Simulation summary

* 3C polytype of SiC (F-43m) with magnesium substituting for 6.25% of the carbon at a dopant density of 3.0×10²¹ cm⁻³, periodic array of neutral dopants, at the undoped r2SCAN lattice, site symmetry 3m, no spin-orbit coupling: LAK on r2SCAN geometries (remark: not checked against measurements; another form is close in energy, and other methods may prefer it; the conduction band edge is ill-defined) shift on doping of the lowest level into which the conduction band edge splits -0.556 eV, spectral weight of the lowest level into which the conduction band edge splits 26 %, shift on doping of the second-lowest level into which the conduction band edge splits -0.084 eV, spectral weight of the second-lowest level into which the conduction band edge splits 37 %, shift on doping of the third-lowest level into which the conduction band edge splits 0.075 eV, spectral weight of the third-lowest level into which the conduction band edge splits 30 %
* ZnO (P63mc) with Ge on 6.25% of the Zn sites (2.6×10²¹ cm⁻³), periodic array of neutral dopants, at the undoped r2SCAN lattice, site symmetry m, no spin-orbit coupling: r2SCAN (remark: not checked against measurements; the conduction band edge is ill-defined) shift on doping of the lowest level into which the conduction band edge splits -1.034 eV, spectral weight of the lowest level into which the conduction band edge splits 28 %, shift on doping of the second-lowest level into which the conduction band edge splits 0.915 eV, spectral weight of the second-lowest level into which the conduction band edge splits 54 %
* ZnTe (F-43m) with Ga on 6.25% of the Zn sites (1.1×10²¹ cm⁻³), periodic array of neutral dopants, at the undoped r2SCAN+rVV10 lattice, no spin-orbit coupling: LAK on r2SCAN geometries (remark: not checked against measurements; its carriers are neither clearly free nor bound; the conduction band edge is ill-defined) shift on doping of the lowest level into which the conduction band edge splits (majority spin) -0.785 eV, spectral weight of the lowest level into which the conduction band edge splits (majority spin) 34 %, shift on doping of the second-lowest level into which the conduction band edge splits (majority spin) 0.133 eV, spectral weight of the second-lowest level into which the conduction band edge splits (majority spin) 62 %
* cubic BN (F-43m) with C/(C+N) = 3.12% (2.7×10²¹ cm⁻³), periodic array of neutral dopants, at the undoped r2SCAN lattice, site symmetry -43m, no spin-orbit coupling: LAK on r2SCAN geometries (remark: not checked against measurements; another form is close in energy, and other methods may prefer it) shift on doping of the lowest level into which the conduction band edge splits 0.079 eV, spectral weight of the lowest level into which the conduction band edge splits 67 %, shift on doping of the second-lowest level into which the conduction band edge splits 0.185 eV, spectral weight of the second-lowest level into which the conduction band edge splits 33 %
* germanium (space group Fd-3m) with a substitutional selenium concentration of 1.4×10²¹ atoms/cm³ (3.12 at.%), periodic array of neutral dopants, at the undoped r2SCAN lattice, no spin-orbit coupling, conduction band edge taken at L: TASK on r2SCAN geometries (remark: not checked against measurements; its carriers are neither clearly free nor bound; the conduction band edge is ill-defined) shift on doping of the lowest level into which the conduction band edge splits -0.839 eV, spectral weight of the lowest level into which the conduction band edge splits 21 %, shift on doping of the second-lowest level into which the conduction band edge splits -0.061 eV, spectral weight of the second-lowest level into which the conduction band edge splits 74 %
* InGaZnO₄ (space group R3m) doped with 3.1×10²¹ cm⁻³ Sb on 25% of the Ga sites, crystal with Ga and Zn in separate layers, periodic array of neutral dopants, at the undoped r2SCAN lattice, site symmetry m, no spin-orbit coupling: HSE06 on r2SCAN geometries (remark: not checked against measurements) shift on doping of the lowest level into which the conduction band edge splits -2.943 eV, spectral weight of the lowest level into which the conduction band edge splits 11 %, shift on doping of the second-lowest level into which the conduction band edge splits 0.884 eV, spectral weight of the second-lowest level into which the conduction band edge splits 67 %
* AlN (P63mc) with Se on 2.78% of the N sites (1.3×10²¹ cm⁻³), periodic array of neutral dopants, at the undoped r2SCAN lattice, site symmetry m, no spin-orbit coupling: r2SCAN (remark: not checked against measurements; the conduction band edge is ill-defined) shift on doping of the lowest level into which the conduction band edge splits (majority spin) -1.207 eV, spectral weight of the lowest level into which the conduction band edge splits (majority spin) 17 %, shift on doping of the second-lowest level into which the conduction band edge splits (majority spin) 0.079 eV, spectral weight of the second-lowest level into which the conduction band edge splits (majority spin) 72 %
* 3C polytype of SiC (F-43m) with oxygen substituting for 3.12% of the carbon at a dopant density of 1.5×10²¹ cm⁻³, periodic array of neutral dopants, at the undoped r2SCAN lattice, site symmetry 3m, no spin-orbit coupling: TASK on r2SCAN geometries (remark: not checked against measurements; another form is close in energy, and other methods may prefer it) shift on doping of the lowest level into which the conduction band edge splits -0.649 eV, spectral weight of the lowest level into which the conduction band edge splits 30 %, shift on doping of the second-lowest level into which the conduction band edge splits 0.043 eV, spectral weight of the second-lowest level into which the conduction band edge splits 66 %
* 4H-SiC (P63mc) with Tl on 6.25% of the Si sites (3.0×10²¹ cm⁻³), periodic array of neutral dopants, site beside 4 C (hexagonal), at the undoped r2SCAN lattice, site symmetry 3m, no spin-orbit coupling: r2SCAN (remark: not checked against measurements; another form is close in energy, and other methods may prefer it; its carriers are neither clearly free nor bound; the conduction band edge is ill-defined) shift on doping of the lowest level into which the conduction band edge splits (minority spin) -0.087 eV, spectral weight of the lowest level into which the conduction band edge splits (minority spin) 21 %, shift on doping of the second-lowest level into which the conduction band edge splits (minority spin) 0.145 eV, spectral weight of the second-lowest level into which the conduction band edge splits (minority spin) 24 %, shift on doping of the third-lowest level into which the conduction band edge splits (minority spin) 0.594 eV, spectral weight of the third-lowest level into which the conduction band edge splits (minority spin) 32 %
* InAs (F-43m) with 6.25% of the As atoms replaced by Cl (1.1×10²¹ cm⁻³), periodic array of neutral dopants, at the undoped r2SCAN+rVV10 lattice, site symmetry mm2, no spin-orbit coupling: TASK on r2SCAN geometries (remark: not checked against measurements; the host is distorted throughout the cell; the conduction band edge is ill-defined) shift on doping of the lowest level into which the conduction band edge splits -1.204 eV, spectral weight of the lowest level into which the conduction band edge splits 18 %, shift on doping of the second-lowest level into which the conduction band edge splits 0.425 eV, spectral weight of the second-lowest level into which the conduction band edge splits 62 %
* Ge-substituted 2H-MoTe₂ (P63/mmc, 2.08% of Te replaced, N_Ge = 5.4×10²⁰ cm⁻³), bulk layered crystal, periodic array of neutral dopants, at the undoped r2SCAN+rVV10 lattice, no spin-orbit coupling: r2SCAN on r2SCAN+rVV10 geometries (remark: not checked against measurements) shift on doping of the lowest level into which the conduction band edge splits -0.015 eV, spectral weight of the lowest level into which the conduction band edge splits 76 %, shift on doping of the second-lowest level into which the conduction band edge splits 0.052 eV, spectral weight of the second-lowest level into which the conduction band edge splits 13 %
* MgZnO₂, Pmc2₁ phase, with 12.5% of Zn replaced by Zr (2.6 × 10^21 cm^-3), ordered alloy, periodic array of neutral dopants, at the undoped r2SCAN lattice, no spin-orbit coupling: r2SCAN (remark: not checked against measurements; the host is distorted throughout the cell; the conduction band edge is ill-defined) shift on doping of the lowest level into which the conduction band edge splits -1.354 eV, spectral weight of the lowest level into which the conduction band edge splits 34 %, shift on doping of the second-lowest level into which the conduction band edge splits 1.294 eV, spectral weight of the second-lowest level into which the conduction band edge splits 45 %
* 2H-WSe2 (P63/mmc) with Re on 12.5% of the W sites (2.0×10²¹ cm⁻³), bulk layered crystal, periodic array of neutral dopants, at the undoped r2SCAN+rVV10 lattice, site symmetry mm2, no spin-orbit coupling: TASK on r2SCAN+rVV10 geometries (remark: not checked against measurements; another form is close in energy, and other methods may prefer it; its carriers are neither clearly free nor bound; the conduction band edge is ill-defined) shift on doping of the lowest level into which the conduction band edge splits -0.817 eV, spectral weight of the lowest level into which the conduction band edge splits 24 %, shift on doping of the second-lowest level into which the conduction band edge splits -0.078 eV, spectral weight of the second-lowest level into which the conduction band edge splits 9 %, shift on doping of the third-lowest level into which the conduction band edge splits 0.170 eV, spectral weight of the third-lowest level into which the conduction band edge splits 53 %
* hexagonal AlN (P63mc) with Te substituting for 2.78% of the N atoms (1.3×10²¹ cm⁻³), periodic array of neutral dopants, at the undoped r2SCAN lattice, site symmetry m, no spin-orbit coupling: TASK on r2SCAN geometries (remark: not checked against measurements) shift on doping of the lowest level into which the conduction band edge splits (majority spin) -1.939 eV, spectral weight of the lowest level into which the conduction band edge splits (majority spin) 11 %, shift on doping of the second-lowest level into which the conduction band edge splits (majority spin) -0.047 eV, spectral weight of the second-lowest level into which the conduction band edge splits (majority spin) 66 %, shift on doping of the third-lowest level into which the conduction band edge splits (majority spin) 0.799 eV, spectral weight of the third-lowest level into which the conduction band edge splits (majority spin) 8 %
* germanium-doped InSb (F-43m) with a dopant concentration of 2.3×10²⁰ atoms/cm³ (1.56% of the indium replaced), periodic array of neutral dopants, at the undoped r2SCAN+rVV10 lattice, no spin-orbit coupling: TASK on r2SCAN geometries (remark: not checked against measurements; its carriers are neither clearly free nor bound; the conduction band edge is ill-defined) shift on doping of the lowest level into which the conduction band edge splits -0.161 eV, spectral weight of the lowest level into which the conduction band edge splits 80 %, shift on doping of the second-lowest level into which the conduction band edge splits 0.397 eV, spectral weight of the second-lowest level into which the conduction band edge splits 18 %
* Zn₂SnO₄ (P₄₁₂₂) with 12.5% of the Zn sites occupied by W (3.1×10²¹ cm⁻³), periodic array of neutral dopants, site beside 6 O, at the undoped r2SCAN lattice, site symmetry 2, no spin-orbit coupling: r2SCAN (remark: not checked against measurements) shift on doping of the lowest level into which the conduction band edge splits (majority spin) -0.193 eV, spectral weight of the lowest level into which the conduction band edge splits (majority spin) 84 %, shift on doping of the second-lowest level into which the conduction band edge splits (majority spin) 0.165 eV, spectral weight of the second-lowest level into which the conduction band edge splits (majority spin) 14 %
* nitrogen-doped ZnTe (F-43m) with a dopant concentration of 5.6×10²⁰ atoms/cm³ (3.12% of the tellurium replaced), periodic array of neutral dopants, at the undoped r2SCAN+rVV10 lattice, no spin-orbit coupling: LAK on r2SCAN geometries (remark: not checked against measurements) shift on doping of the lowest level into which the conduction band edge splits -0.516 eV, spectral weight of the lowest level into which the conduction band edge splits 51 %, shift on doping of the second-lowest level into which the conduction band edge splits 0.190 eV, spectral weight of the second-lowest level into which the conduction band edge splits 39 %
* InP (F-43m) with 6.25% of the In atoms replaced by Pb (1.2×10²¹ cm⁻³), periodic array of neutral dopants, at the undoped r2SCAN+rVV10 lattice, no spin-orbit coupling: LAK on r2SCAN geometries (remark: not checked against measurements; its carriers are neither clearly free nor bound; the conduction band edge is ill-defined) shift on doping of the lowest level into which the conduction band edge splits (majority spin) -0.794 eV, spectral weight of the lowest level into which the conduction band edge splits (majority spin) 43 %, shift on doping of the second-lowest level into which the conduction band edge splits (majority spin) 0.304 eV, spectral weight of the second-lowest level into which the conduction band edge splits (majority spin) 55 %
* cubic SrTiO₃ (Pm-3m) with Nb/(Nb+Ti) = 12.5% (2.1×10²¹ cm⁻³), periodic array of neutral dopants, at the undoped r2SCAN lattice, no spin-orbit coupling: TASK on r2SCAN geometries (remark: not checked against measurements; forms that distort the whole host were lower) shift on doping of the lowest level into which the conduction band edge splits -0.005 eV, spectral weight of the lowest level into which the conduction band edge splits 84 %, shift on doping of the second-lowest level into which the conduction band edge splits 0.226 eV, spectral weight of the second-lowest level into which the conduction band edge splits 15 %
* cubic SrTiO3 (Pm-3m) with Cl on 4.17% of the O sites (2.1×10²¹ cm⁻³), periodic array of neutral dopants, at the undoped r2SCAN lattice, no spin-orbit coupling: LAK on r2SCAN geometries (remark: not checked against measurements; forms that distort the whole host were lower) shift on doping of the lowest level into which the conduction band edge splits 0.012 eV, spectral weight of the lowest level into which the conduction band edge splits 56 %, shift on doping of the second-lowest level into which the conduction band edge splits 0.153 eV, spectral weight of the second-lowest level into which the conduction band edge splits 33 %, shift on doping of the third-lowest level into which the conduction band edge splits 0.230 eV, spectral weight of the third-lowest level into which the conduction band edge splits 7 %